r2SCAN+U run on FeSe2O6 (P21/c) finished: mean atomic spin moment of iron including its induced spin density = 4 μB
DFT-r2SCAN run on WV2Te6 (C2/m) finished: mean atomic spin moment of vanadium including its induced spin density = 1.15 μB
DFT-r2SCAN run on Ti2Se3 (R-3c) finished: mean atomic spin moment of titanium including its induced spin density = 1 μB
DFT-r2SCAN run on Cs3Mn2I8 (R-3m) finished: mean atomic spin moment of manganese including its induced spin density = 4.49 μB
DFT-r2SCAN run on Sr2CoAuN (P4/mmm) finished: mean atomic spin moment of cobalt including its induced spin density = 0.96 μB
DFT-r2SCAN run on AlNiCo2C (P4/mmm) (remark: With all its spins parallel, the crystal lies 20 meV per spin above this order in r2SCAN, which is far more than in the model. So its spins don't follow the model, and none of these values can be relied on) finished: mean atomic spin moment of cobalt including its induced spin density = 0.82 μB
r2SCAN+U+rVV10 run on Fe2NaKBr6 (C2/c) finished: mean atomic spin moment of iron including its induced spin density = 4 μB
r2SCAN+U run on WNa3F8 (C2/c) finished: mean atomic spin moment of tungsten including its induced spin density = 1 μB
DFT-r2SCAN run on B19 VPt (Pmma) finished: mean atomic spin moment of vanadium including its induced spin density = 1.44 μB
DFT-r2SCAN run on Rh2VMg (P4/mmm) (remark: With all its spins parallel, the crystal lies 6.9 meV per spin above this order in r2SCAN, which is far more than in the model. So its spins don't follow the model, and none of these values can be relied on) finished: mean atomic spin moment of vanadium including its induced spin density = 1.13 μB
DFT-r2SCAN run on GdSO4Cl (P21/c) finished: mean atomic spin moment of gadolinium including its induced spin density = 7 μB
r2SCAN+U run on TiCrLaBaO6 (F-43m) finished: mean atomic spin moment of chromium including its induced spin density = 3 μB
DFT-r2SCAN run on CuSrRaO3 (C2/m) finished: mean atomic spin moment of copper including its induced spin density = 0.53 μB
r2SCAN+U run on MnGeO4 (I41md) finished: mean atomic spin moment of manganese including its induced spin density = 3 μB
DFT-r2SCAN run on Sn2Sr6N (P-3m1) finished: mean atomic spin moment of strontium including its induced spin density = 0.15 μB, mean atomic spin moment of nitrogen including its induced spin density = 0.11 μB
r2SCAN+U+rVV10 run on RbPbTiCl6 (P1) finished: mean atomic spin moment of titanium including its induced spin density = 1 μB
DFT-r2SCAN run on Fe2Cs6O5 (C2/m) finished: mean atomic spin moment of iron including its induced spin density = 3.88 μB
r2SCAN+U run on Zn2MnTeO6 (C2/c) finished: mean atomic spin moment of manganese including its induced spin density = 5 μB
r2SCAN+U run on MnNdO3 (Pnma) finished: mean atomic spin moment of manganese including its induced spin density = 4 μB
r2SCAN+U run on VNbO4 (I41/a) finished: mean atomic spin moment of vanadium including its induced spin density = 2 μB
r2SCAN+U run on MnVF6 (P-1) finished: mean atomic spin moment of manganese including its induced spin density = 5 μB, mean atomic spin moment of vanadium including its induced spin density = 1 μB
r2SCAN+U run on VBaKF6 (P3m1) finished: mean atomic spin moment of vanadium including its induced spin density = 2 μB
r2SCAN+U+rVV10 run on VTl4Cl7 (C2/m) finished: mean atomic spin moment of vanadium including its induced spin density = 2 μB
r2SCAN+rVV10 run on TcRb2I4Br2 (C2/m) finished: mean atomic spin moment of technetium including its induced spin density = 3 μB